When NbN (phase not stated) is measured, the formation enthalpy is -235.1 kJ/mol (298 K). At the BLYP level, NbN (Fm-3m) shows a formation energy of -0.8 eV per atom.